Simulation summary

Crystal & Case & Method & Remark & Lattice thermal conductivity at 200 K [W/(m K)] & Lattice thermal conductivity at 400 K [W/(m K)] & Lattice thermal conductivity at 600 K [W/(m K)] \\
\hline
cubic diamond (C) & Na in an interstitial position, 1×10²⁰ cm⁻³ of defects in the -1 charge state, neglecting phonon-carrier scattering & PBEsol (partly with r2SCAN force constants) + T-matrix and Boltzmann transport & the same calculation in r2SCAN missed its lab check on dopants that give free carriers; from a small supercell, whose images affect the defect strongly & 950 & 378 & 317 \\